transfer of one chlorine atom from adsorbed Mo(NH)Cl4 to the Mo/N-terminated β-Mo2N(001) surface to leave adsorbed Mo(NH)Cl3; optB88-vdW//rev-vdW-DF2 (remark: the same calculation in rev-vdW-DF2 missed its lab check); energy barrier for the surface reaction from the adsorbed initial state: 0.20 eV
the reaction Mo(Cp)* → Mo(cyclo[CCHCHCHCH])* + H* on Si-terminated tetragonal MoSi2(112); optB88-vdW//rev-vdW-DF2 (remark: the same calculation in rev-vdW-DF2 missed its lab check); energy barrier for the surface reaction from the adsorbed initial state: 2.16 eV
the reaction CHNC* → CH* + CN* on Ru(10-11); RPBE//rev-vdW-DF2; energy barrier for the surface reaction from the adsorbed initial state: 0.30 eV
surface reaction CuH(ads) → Cu(ads) + H(ads) on Cu(111); rev-vdW-DF2 (remark: this method missed its lab check); energy barrier for the surface reaction from the adsorbed initial state: 0.02 eV
surface decomposition of CH3CH2CH2CH2* to CH3CH2CH2CH* + H* on the Si termination of tetragonal-phase WSi2(112); r2SCAN+rVV10//rev-vdW-DF2 (remark: the same calculation in rev-vdW-DF2 missed its lab check; the barrier may be too low, as DFT didn't follow the whole path); energy barrier for the surface reaction from the adsorbed initial state: 1.57 eV
the reaction SiCH2CHCH2* → CH2CHCH2* + Si* on Si-terminated CoSi2(111); rev-vdW-DF2 (remark: this method missed its lab check); energy barrier for the surface reaction from the adsorbed initial state: 0.55 eV
the reaction CH2NH2* → CH2NH* + H* on Ni-terminated δ-Ni2Si(100) (axes b < a < c); RPBE//rev-vdW-DF2; energy barrier for the surface reaction from the adsorbed initial state: 1.04 eV
surface reaction CH2C(O)CHC(CH2)O_ads → CH2C(O)CHC(CH)O_ads + H_ads on Rh(111) with 6.0 × 10¹⁴ cm⁻² of preadsorbed O, slab area 1.01 × 10⁻¹⁴ cm² per cell; RPBE//rev-vdW-DF2; energy barrier for the surface reaction from the adsorbed initial state: 1.14 eV; ETS − E(separately adsorbed products): 0.37 eV; change in transition-state energy from the clean surface, with both energies relative to the gas: 1.25 eV